First-principles data

## amorphous In-Ga-Zn-O (In:Ga:Zn = 1:3:6), O atom (bonded to 1 In and 3 Zn; to 4 Zn without the defect; 3.84 Å from the defect) at interstitial H (charge +1; as a hydroxyl; nearest metals Zn at 2.5 Å, Zn at 2.5 Å, In at 2.7 Å, Ga at 2.9 Å and Zn at 3.0 Å)
LAK on r2SCAN geometries results
remark: such values missed their lab check; a learned potential made the glass; the structure isn't a minimum in HSE06
C_Q(¹⁷O): 2.23 MHz

## amorphous In-Ga-Zn-O (In:Ga:Zn = 2:1:1), O atom (bonded to 2 In, 1 Ga and 1 Zn at 1.89 to 2.35 Å), melt-quench model no. 6, without defects
r2SCAN with semicore states results
remark: such values missed their lab check; a learned potential made the glass
C_Q(¹⁷O): -2.90 MHz

## amorphous In-Ga-Zn-O (In:Ga:Zn = 4:1:1), O atom (bonded to 2 In and 1 Ga; to 2 In, 1 Ga and 1 Zn without the defect; 2.47 Å from the defect) at an O vacancy holding two H (charge +2; as one H on metal and a hydroxyl; the missing O was bonded to 3 In and 1 Ga; nearest metals In at 2.2 Å, In at 2.2 Å, In at 2.3 Å, Ga at 2.4 Å and In at 3.1 Å)
HSE06 on r2SCAN geometries results
remark: such values missed their lab check; a learned potential made the glass
C_Q(¹⁷O): 5.06 MHz

## a-InGaZnO4, O atom (bonded to 1 In, 1 Ga and 1 Zn at 1.85 to 2.10 Å), melt-quench model no. 2, without defects
HSE06 on r2SCAN geometries results
remark: such values missed their lab check; a learned potential made the glass
C_Q(¹⁷O): 5.07 MHz